DFT results

When the reaction Ru(tmm)(CO)3 → Ru(tmm)(CO)2* + CO* (Ru(tmm)(CO)3 = tricarbonyl(trimethylenemethane)ruthenium) at a full inhibitor layer of isopropanol (bound by iPrOH → C3H7O* + ½ H2; 3.8 per nm²) on bare ruthenium(0001) (1.57 nm² cell, gas at 10 Pa) is calculated with transition-state theory on rev-vdW-DF2//r²SCAN+rVV10 (remark: not checked against measurements; from a constrained structure, not a true saddle; the inhibitors move aside, over an unknown barrier; the rate leaves out the wait in a deeper state, so may be far too fast; the top may be a constrained point on the way into the layer; with estimated vibrations), the log10 of the site-normalized net reaction rate in s⁻¹ at 150 °C, with competing channels neglected is -13.6, the log10 of the site-normalized net reaction rate in s⁻¹ at 250 °C, with competing channels neglected is -11.2 and the log10 of the site-normalized net reaction rate in s⁻¹ at 350 °C, with competing channels neglected is -9.5.

When the reaction [C2F3O2]* + HfCl4 → Cl* + [C2F3O2]HfCl3* at a full inhibitor layer of CF3COOH (bound by CF3COOH + OH* → C2O2F3* + H2O; 4.2 per nm²) on amorphous HfO2 surface with an OH density of 6.7 nm⁻² (1.19 nm² cell, gas at 10 Pa) is calculated with transition-state theory on r²SCAN+rVV10 (remark: not checked against measurements; from a constrained structure, not a true saddle; in the adsorbed product the ligand only bridges to the surface; one patch of a glass that a learned potential made; the constraint may raise the top; the product can fall back, so it assumes a further step that takes 1 s; with estimated vibrations), the log10 of the site-normalized net reaction rate in s⁻¹ at 250 °C, with competing channels neglected is -9.4.

We ran transition-state theory on r²SCAN+rVV10 on the reaction [C6H6N]* + HfCp(NMe2)3 → NMe2* + [C6H6N]Hf(C5H5)(NMe2)2 (HfCp(NMe2)3 = (cyclopentadienyl)tris(dimethylamido)hafnium) at a full inhibitor layer of aniline (bound by aniline → C6H6N* + ½ H2; 5.4 per nm²) on bare Cu(111) (1.48 nm² cell, gas at 10 Pa) (remark: not checked against measurements; a surface atom is drawn up, over an unknown barrier; an inhibitor lifts off the surface, over an unknown barrier; from a constrained structure, not a true saddle; the final products' energy is unknown; with estimated vibrations) and found that its log10 of the site-normalized net reaction rate in s⁻¹ at 150 °C, with competing channels neglected is -31.7, its log10 of the site-normalized net reaction rate in s⁻¹ at 250 °C, with competing channels neglected is -26.2 and its log10 of the site-normalized net reaction rate in s⁻¹ at 350 °C, with competing channels neglected is -22.4.

We ran transition-state theory on optB88-vdW//r²SCAN+rVV10 on the reaction [C4H10N]* + MoO2Cl2 → Cl* + [C4H10N]MoO2Cl* at a full inhibitor layer of butylamine (bound by BuNH2 + OH* → C4H10N* + H2O; 3.6 per nm²), less one molecule per cell, on amorphous Al2O3 surface with an OH density of 7.2 nm⁻² (1.11 nm² cell, gas at 10 Pa) (remark: not checked against measurements; an unconfirmed saddle; one patch of a glass that a learned potential made; other bonds change too; the product can fall back, so it assumes a further step that takes 1 s; the slab has a lower form; with estimated vibrations) and found that its log10 of the site-normalized net reaction rate in s⁻¹ at 250 °C, with competing channels neglected is -0.3, its log10 of the site-normalized net reaction rate in s⁻¹ at 400 °C, with competing channels neglected is -0.8 and its log10 of the site-normalized net reaction rate in s⁻¹ at 550 °C, with competing channels neglected is -3.0.

We ran transition-state theory on rev-vdW-DF2//r²SCAN+rVV10 on the reaction SiH4 → SiH3* + H* on unpassivated, adsorbate-free p(2x2) Si(100) with asymmetric surface dimers (1.18 nm² cell, gas at 10 Pa) (remark: this method missed its lab check on sticking probabilities; a lower path may exist) and found that its log10 of the site-normalized net reaction rate in s⁻¹ at 150 °C, with competing channels neglected is 1.9, its log10 of the site-normalized net reaction rate in s⁻¹ at 250 °C, with competing channels neglected is 1.9, its log10 of the site-normalized net reaction rate in s⁻¹ at 350 °C, with competing channels neglected is 1.9 and its log10 of the site-normalized net reaction rate in s⁻¹ at 450 °C, with competing channels neglected is 1.8.

We ran transition-state theory on optB88-vdW//r²SCAN+rVV10 on the reaction O-H* + MoO2Cl2 → O-MoO2Cl* + HCl at a full inhibitor layer of butanethiol (bound by BuSH + OH* → C4H9S* + H2O; 3.1 per nm²), less one molecule per cell, on amorphous Ta2O5 surface with an OH density of 4.7 nm⁻² (1.27 nm² cell, gas at 10 Pa) (remark: not checked against measurements; an unconfirmed saddle; one patch of a glass that a learned potential made; the separated products may be too high; the slab has a lower form; with estimated vibrations) and found that its log10 of the site-normalized net reaction rate in s⁻¹ at 250 °C, with competing channels neglected is 4.0, its log10 of the site-normalized net reaction rate in s⁻¹ at 400 °C, with competing channels neglected is 3.2 and its log10 of the site-normalized net reaction rate in s⁻¹ at 550 °C, with competing channels neglected is 2.6.

When the reaction [C5H12O2Si]H* + RuO4 → [C5H12O2Si]ORuO2(OH)* at a full inhibitor layer of trimethoxy(propyl)silane (bound by Si(nPr)(OMe)3 + H* → SiC5H13O2* + CH4O; 2.8 per nm²), less one molecule per cell, on amorphous SiO2 surface with an OH density of 4.1 nm⁻² (1.45 nm² cell, gas at 10 Pa) is calculated with transition-state theory on optB88-vdW//r²SCAN+rVV10 (remark: not checked against measurements; one patch of a glass that a learned potential made; the slab has a lower form; with estimated vibrations), the log10 of the site-normalized net reaction rate in s⁻¹ at 150 °C, with competing channels neglected is -2.2, the log10 of the site-normalized net reaction rate in s⁻¹ at 250 °C, with competing channels neglected is -1.8 and the log10 of the site-normalized net reaction rate in s⁻¹ at 350 °C, with competing channels neglected is -1.6.

We ran transition-state theory on optB88-vdW//r²SCAN+rVV10 on the reaction Mo(NtBu)2(NMe2)2 → Mo(NtBu)2(NMe2)* + NMe2* (Mo(NtBu)2(NMe2)2 = bis(tert-butylimido)bis(dimethylamido)molybdenum) at a full inhibitor layer of ethanol (bound by EtOH → C2H5O* + ½ H2; 6.7 per nm²), less one molecule per cell, on bare tungsten(110) (1.48 nm² cell, gas at 10 Pa) (remark: not checked against measurements; a product has no bond to the surface, and might desorb; its electronic state is in doubt; the product can fall back, so it assumes a further step that takes 1 s; the reference layer relaxed to a lower form; with estimated vibrations) and found that its log10 of the site-normalized net reaction rate in s⁻¹ at 150 °C, with competing channels neglected is -30.3, its log10 of the site-normalized net reaction rate in s⁻¹ at 250 °C, with competing channels neglected is -25.8 and its log10 of the site-normalized net reaction rate in s⁻¹ at 350 °C, with competing channels neglected is -23.7.

We ran transition-state theory on optB88-vdW//r²SCAN+rVV10 on the reaction MoCl5 → MoCl4* + Cl* at a full inhibitor layer of 2,2,6,6-tetramethyl-3,5-heptanedione (enol) (bound by Hthd → C11H19O2* + ½ H2; 1.3 per nm²), less one molecule per cell, on bare molybdenum(110) (1.54 nm² cell, gas at 10 Pa) (remark: not checked against measurements; an upper limit; its electronic state is in doubt; with estimated vibrations) and found that its log10 of the site-normalized net reaction rate in s⁻¹ at 250 °C, with competing channels neglected is 4.1, its log10 of the site-normalized net reaction rate in s⁻¹ at 400 °C, with competing channels neglected is 4.1 and its log10 of the site-normalized net reaction rate in s⁻¹ at 550 °C, with competing channels neglected is 4.0.

We ran transition-state theory on optB88-vdW//r²SCAN+rVV10 on the reaction [C5H7O2]* + MoCl5 → Cl* + [C5H7O2]MoCl4* at a full inhibitor layer of acetylacetone (enol) (bound by Hacac + OH* → C5H7O2* + H2O; 2.8 per nm²) on w-CoO(0001) with a bridging OH density of 5.7 × 10¹⁴ cm⁻² (Co native oxide model) (1.40 nm² cell, gas at 10 Pa) (remark: not checked against measurements; from a constrained structure, not a true saddle; its electronic state is in doubt; the product can fall back, so it assumes a further step that takes 1 s; this method nearly closes the oxide's gap; with estimated vibrations) and found that its log10 of the site-normalized net reaction rate in s⁻¹ at 250 °C, with competing channels neglected is -13.1, its log10 of the site-normalized net reaction rate in s⁻¹ at 400 °C, with competing channels neglected is -10.1 and its log10 of the site-normalized net reaction rate in s⁻¹ at 550 °C, with competing channels neglected is -8.2.

When the reaction [C6H5N]H* + Ru(EtCp)(dmpd) → [C6H5N]Ru(EtCp)* + Hdmpd (Ru(EtCp)(dmpd) = (2,4-dimethylpentadienyl)(ethylcyclopentadienyl)ruthenium) at a full inhibitor layer of aniline (bound by aniline → C6H6N* + ½ H2; 4.5 per nm²) on bare TiN(100) surface (1.78 nm² cell, gas at 10 Pa) is calculated with transition-state theory on optB88-vdW//r²SCAN+rVV10 (remark: not checked against measurements; from a constrained structure, not a true saddle; its electronic state is in doubt; the final products' energy is unknown; with estimated vibrations), the log10 of the site-normalized net reaction rate in s⁻¹ at 150 °C, with competing channels neglected is -78.2, the log10 of the site-normalized net reaction rate in s⁻¹ at 250 °C, with competing channels neglected is -63.6 and the log10 of the site-normalized net reaction rate in s⁻¹ at 350 °C, with competing channels neglected is -53.6.

We ran transition-state theory on rev-vdW-DF2//r²SCAN+rVV10 on the reaction O-H* + HfCpCl3 → O-Hf(C5H5)Cl2* + HCl (HfCpCl3 = trichloro(cyclopentadienyl)hafnium) on amorphous TiO2 surface with an OH density of 4.1 nm⁻² (1.46 nm² cell, gas at 10 Pa) (remark: this method missed its lab check on sticking probabilities; one patch of a glass that a learned potential made; with estimated vibrations) and found that its log10 of the site-normalized net reaction rate in s⁻¹ at 150 °C, with competing channels neglected is 4.1, its log10 of the site-normalized net reaction rate in s⁻¹ at 250 °C, with competing channels neglected is 4.1, its log10 of the site-normalized net reaction rate in s⁻¹ at 350 °C, with competing channels neglected is 4.0 and its log10 of the site-normalized net reaction rate in s⁻¹ at 450 °C, with competing channels neglected is 3.7.

When the reaction O-H* + HfCl4 → O-HfCl3* + HCl at a full inhibitor layer of ethanol (bound by EtOH + OH* → C2H5O* + H2O; 5.6 per nm²), less one molecule per cell, on Cu2O(100) slab with 5.6 bridge-bonded OH per nm² (native Cu oxide model) (1.43 nm² cell, gas at 10 Pa) is calculated with transition-state theory on r²SCAN+rVV10 (remark: not checked against measurements; with estimated vibrations), the log10 of the site-normalized net reaction rate in s⁻¹ at 150 °C, with competing channels neglected is 1.7, the log10 of the site-normalized net reaction rate in s⁻¹ at 250 °C, with competing channels neglected is 1.3 and the log10 of the site-normalized net reaction rate in s⁻¹ at 350 °C, with competing channels neglected is 1.0.

When the reaction N-H* + RuCpEt(CO)2 → N-RuEt(CO)2* + CpH (RuCpEt(CO)2 = dicarbonyl(cyclopentadienyl)(ethyl)ruthenium) at a full inhibitor layer of acetic acid (bound by AcOH + NH2* → C2H3O2* + NH3; 4.3 per nm²) on amorphous Si3N4 with 4.3 NH2 and 4.3 NH per 100 Å² of surface (1.16 nm² cell, gas at 10 Pa) is calculated with transition-state theory on ωB97M-V//r²SCAN+rVV10 (remark: not checked against measurements; its edge-sharing tetrahedra may be unusually reactive; one patch of a glass that a learned potential made; the slab has a lower form; with estimated vibrations), the log10 of the site-normalized net reaction rate in s⁻¹ at 150 °C, with competing channels neglected is -28.5, the log10 of the site-normalized net reaction rate in s⁻¹ at 250 °C, with competing channels neglected is -23.4 and the log10 of the site-normalized net reaction rate in s⁻¹ at 350 °C, with competing channels neglected is -19.9.

We ran transition-state theory on rev-vdW-DF2//r²SCAN+rVV10 on the reaction C4H9S* + H* → BuSH at a full inhibitor layer of butanethiol (bound by BuSH + OH* → C4H9S* + H2O; 3.0 per nm²) on hydroxylated monoclinic ZrO2(-111) with 4.5 bridging OH nm⁻² (1.33 nm² cell) (remark: r2SCAN+rVV10 missed its lab check on layers' densities and losses; the loss may only thin the layer) and found that its log10 of the site-normalized net reaction rate in s⁻¹ at 150 °C, with competing channels neglected is -0.5, its log10 of the site-normalized net reaction rate in s⁻¹ at 250 °C, with competing channels neglected is 3.1, its log10 of the site-normalized net reaction rate in s⁻¹ at 350 °C, with competing channels neglected is 5.6 and its log10 of the site-normalized net reaction rate in s⁻¹ at 450 °C, with competing channels neglected is 7.2.

When the reaction O-H* + MoF6 → O-MoF5* + HF on OH-functionalized 4H-SiC(0001) with one group on each top-layer Si atom (0.98 nm² cell, gas at 10 Pa) is calculated with transition-state theory on r²SCAN+rVV10 (remark: this method missed its lab check on sticking probabilities; a higher saddle may lie on the way; an electron probably moves on adsorption; on the hexagonally stacked one of this polytype's two terraces), the log10 of the site-normalized net reaction rate in s⁻¹ at 150 °C, with competing channels neglected is 0.3, the log10 of the site-normalized net reaction rate in s⁻¹ at 250 °C, with competing channels neglected is 0.0, the log10 of the site-normalized net reaction rate in s⁻¹ at 350 °C, with competing channels neglected is -0.1 and the log10 of the site-normalized net reaction rate in s⁻¹ at 450 °C, with competing channels neglected is -0.2.